DFT results

Hg3S2Te [C2], As substituting for S, 1 in 8 by PBE+D3(BJ) -> ΔE_sub 1.15 eV
InGaN2 [P3m1, #156] by DFT (PBEsol) -> a 3.350 angstrom, unit-cell parameter c 16.48 angstrom
arsenopyrite-type RuSbTe [P21/c] by DFT (PBE) -> calculated bandgap 0.68 eV; vs experiment: band gap = 0.5 eV (thermal gap, from data above 500 K, resistivity vs temperature)
YBr (yttrium monobromide) [P-3m1, #164], La dopant on an Y site, 25% La by DFT (PBEsol) -> average DOS within approximately ±0.4 eV of the Fermi level 1.027 states/eV per atom
HfZr3O8 [Amm2, #38], neutral Zr vacancy defect (site 2 of 2), 24-atom cell, from the pure elements by SevenNet-l3i5 (machine-learned potential) -> formation energy 15.59 eV
Zr5Al2C3 [R-3m, #166] by DFT (LDA) (remark: doubtful: it includes the strain energy of another functional's geometry) -> formation enthalpy -0.78 eV atom⁻¹
Y4InN5 [Immm, #71] by DFT (PBEsol) -> formation enthalpy -1.45 eV atom⁻¹
NaLiC2 [C2, #5], neutral C vacancy defect (site 3 of 3), 24-atom cell by rev-vdW-DF2 -> calculated maximum bandgap in the neighbourhood of the Fermi energy 0.875 eV, calculated ε(lowest unoccupied) − ε(highest occupied) 0.540 eV
β-tritin tetranitride by PET-OMat-S (machine-learned potential) -> bulk modulus B 110 GPa; vs experiment: Sn3N4 (γ, spinel, Fd-3m): bulk modulus = 149 GPa (equation of state)
TaNbC2 [P-6m2] by DFT (PBE) -> average DOS within approximately ±0.4 eV of the Fermi level 0.374 states/eV per atom
Na2Cd3Se4 [P-43m, #215] by PET-OMAD-S (machine-learned potential) -> formation enthalpy -0.67 eV atom⁻¹
ScAl2InN4 [R-3m] by DFT (PBEsol) -> atomic volume 10.1 A^3/atom
Ti2AlN [P6_3/mmc, #194] by DFT (r2SCAN) -> a 2.979 angstrom, unit-cell parameter c 13.63 angstrom; vs experiment: a = 2.98, c = 13.61 Å (MAX phase)
WIrO4 [P2_1/c, #14] by MACE-MPA-0 (machine-learned potential) -> Hill-averaged shear modulus G_H 70.67 GPa, E_Hill 192.6 GPa, Poisson's ratio from the Hill-averaged bulk and shear moduli 0.363, v_L (polycrystal) 5.596 km/s, polycrystalline transverse sound velocity 2.598 km/s, Debye temperature from elastic constants 384.4 K
HfNb8N9 [C2, #5], middle pair by DFT (PBEsol) -> pair interaction energy E_int (negative values indicate attraction) 0.059 eV
orthorhombic molybdenum hemicarbide, (010) surface plane, 12.1 Å film by DFT (PBE) -> surface energy γ 2.99 J/m²